First-principles data

r²SCAN+rVV10 gives rutile TiO2 with 1 Zr for Ti in 8 formula units ((110) film at +2% biaxial strain, space group Cm) (remark: not checked against measurements; for one orientation of the dopants; its symmetry isn't settled) a mean bond length of Ti of 1.950 Å, a shortest bond of Ti of 1.808 Å, an effective coordination number of Ti of 5.4, a largest displacement of Ti from its ideal site of 0.26 Å, a mean bond length of Zr of 2.092 Å and a shortest bond of Zr of 2.089 Å. ωB97M-V//ωB97X-D3(BJ) gives the gas-phase dissociative electron attachment e⁻ + Zr(MeCp)2(OMe) → Zr(MeCp)2 + OCH3⁻ (remark: not checked against measurements) a thermochemical threshold energy at 0 K of 3.34 eV. r²SCAN+rVV10//rev-vdW-DF2 predicts that an adsorbed layer of 1,3-C6H8 on Ru(10-11) (0.93 nm² cell, chd: 1,3-cyclohexadiene) (remark: not checked against measurements; a forced packing, past saturation) has a mean adsorption energy per adsorbate (negative if bound) (4.3 per nm²) of -1.44 eV. ωB97M-V//ωB97X-D3(BJ) gives the gas-phase dissociation FeBr → Fe + Br (remark: not checked against measurements; includes a large, rough spin-orbit shift; a ground state's spin is unsure) a bond dissociation energy at 0 K of 2.66 eV.